First-principles data

TPSS run on tetragonal CaRhAs (P4_2/mmc) finished: cell volume per atom = 25.0 Å³ per atom
PET-OMAD-S (machine-learned potential) run on Cs2KRbSe6 (Cm) (remark: without LO-TO splitting) finished: ω_max(Γ) = 243 cm-1
PBEsol run on orthorhombic Ag2TiTe3 (Cmc2_1) finished: enthalpy of formation = -0.20 eV per atom
HSE06+D3 run on C4H12Br4FeAs (F-43m) finished: max. atomic spin moment ms = 3.949 μB
OFR2 run on tetragonal Ca5PdCd4 (P4/mmm) (remark: doubtful: it includes the strain energy of another functional's geometry) finished: enthalpy of formation = -0.38 eV per atom
r2SCAN run on monoclinic Ru2NiCu5 (C2/m) finished: density of states within about 0.2 eV of the Fermi energy = 0.812 states/eV per atom
PET-OMat-S (machine-learned potential) run on monoclinic NiAu5 (C2/m) finished: bulk modulus = 142 GPa
PBEsol run on tetragonal TiNbCu8 (P4/m) finished: cell volume per atom = 12.4 Å³ per atom
r2SCAN run on monoclinic Ir3Se2Te4 (C2/m), under uniaxial strain of -1.5% in the [100] direction finished: density of states within about 0.2 eV of the Fermi energy = 0.176 states/eV per atom, elastic strain energy = 2.885 meV/atom, σ (uniaxial, tension positive) = -2.691 GPa
N12 run on rhombohedral Mo3Ru4Zn (R-3m) finished: enthalpy of formation = 0.11 eV per atom
BEEF-vdW run on monoclinic TiPtSn2S8 (P2/m) finished: orientationally averaged effective hole mass (harmonic average) = 0.898 m₀
MACE-MPA-0 (machine-learned potential) run on hexagonal ZrAu2Al (P6_3/mmc), under biaxial strain of -0.8% in the (0001) plane finished: elastic strain energy = 2.051 meV/atom, half-trace of the in-plane stress tensor (compression negative) = -2.216 GPa
HSE06 run on tetragonal Cs2Cd2SbBi (P4mm) finished: enthalpy of formation = -0.44 eV per atom
r2SCAN run on tetragonal LaAu2O4 (I4_1/a) finished: cell volume per atom = 14.1 Å³ per atom
WC run on Ta5Ru (C2/m) (remark: doubtful: it includes the strain energy of another functional's geometry) finished: enthalpy of formation = -0.20 eV per atom
LDA run on trigonal SrHfP2O8 (P-3) finished: orientationally averaged effective hole mass (harmonic average) = 2.128 m₀
MACE-MPA-0 (machine-learned potential) run on rhombohedral PtV2Ge4 (R-3m) finished: enthalpy of formation = -0.15 eV per atom
rev-vdW-DF2 run on MoOCl4 (I4) finished: C33 = 50.51 GPa, C44 = 10.00 GPa, νH = 0.223
HSE06 run on MgCd3SSe3 (P3m1), -4.5% biaxial strain in the (0001) plane, other dimensions held finished: mean distance to the closest neighbouring atom = 2.513 Å, d_min(S–first shell) = 2.482 Å, longest center-to-vertex distance in the S coordination polyhedron = 2.500 Å
r²SCAN+rVV10 run on monoclinic SiMnSe4 (C2/m), under biaxial strain of -0.5% in the (100) plane finished: calculated bandgap = 0.00 eV
r2SCAN run on tetragonal CrPt2In (P4/mmm) finished: bulk modulus = 174 GPa
LDA (VWN) run on β-V2O5, under biaxial strain of +2% in the (001) plane (remark: doubtful) finished: electron effective mass m* = 1.10 m₀
PBEsol run on trigonal Sc3TaSn2 (P-3m1) finished: enthalpy of formation = -0.46 eV per atom
LDA run on tetragonal AgCd2AlSe4 (I-42m) finished: lowest optical phonon frequency at Γ (imaginary shown as negative) = 26.43 cm-1
PBEsol+DMFT run on cubic perovskite TlMnF3, +2% [001] uniaxial strain, lateral dimensions fixed finished: largest screened d-shell local moment in the paramagnetic phase = 4.906 μB, maximum short-time (τ = 0) d-shell moment = 4.916 μB
PBEsol run on rhombohedral Cd3ZnS2Te2 (R3m) (remark: without LO-TO splitting) finished: ω_max(Γ) = 304 cm-1
vdW-DF2 run on trigonal Ta2MoO6 (P-31m) finished: net spin moment = 0.29 μB/atom
MS1 run on tetragonal Sc4MoIr3 (I4/mmm) (remark: doubtful) finished: enthalpy of formation = -0.60 eV per atom
LDA run on UCo4Pb (F-43m) finished: density of states within about 0.2 eV of the Fermi energy = 1.116 states/eV per atom
r2SCAN run on monoclinic Sr5N2Se2 (C2/m), under biaxial strain of -3% in the (001) plane finished: orientationally averaged effective hole mass (harmonic average) = 1.827 m₀, elastic strain energy = 15.89 meV/atom, half-trace of the in-plane stress tensor (compression negative) = -3.179 GPa
LDA run on orthorhombic Sc2MnNi3 (Cmmm), under uniaxial strain of -0.8% in the [001] direction finished: density of states within about 0.2 eV of the Fermi energy = 0.730 states/eV per atom, electron spin polarization in an energy window around EF = -22.04 %, max. atomic spin moment ms = 3.243 μB
vdW-DF-cx run on WC-type ZrTe finished: density of states within about 0.2 eV of the Fermi energy = 0.147 states/eV per atom